A surface Hf atom (bonded to 4 O and 2 F, and to O of the adsorbate; 3.3 Å below the adsorbate-free surface's top heavy atom) beside intact adsorbed H2O2 on amorphous HfO2 with 6.7 F atoms/nm² (coverage 0.84 × 10¹⁴ cm⁻²) was studied in PBEsol ΔSCF on r2SCAN+rVV10 geometries (remark: its lab check passed, but had no case like this; one small patch, and a learned potential made the glass; the surface is metastable, as it has a lower form; its calibration, in a metal, may not carry over; a bond of the surface opens; less sure for a transition metal in a compound), where its binding energy Eb of the hafnium 4f7/2 level with respect to the vacuum level of the surface without adsorbates (calibrated to one measured line) equals 22.32 eV.

An O atom (bonded to 2 In and 2 Ga at 1.85 to 2.22 Å) in amorphous InGaZnO_x (In/Ga/Zn molar ratio 3/2/1) (pristine, quenched model 4) was studied in r²SCAN (remark: such values missed their lab check; a learned potential made the glass), where its ¹⁷O quadrupolar coupling constant C_Q equals 2.52 MHz and its ηQ equals 0.45.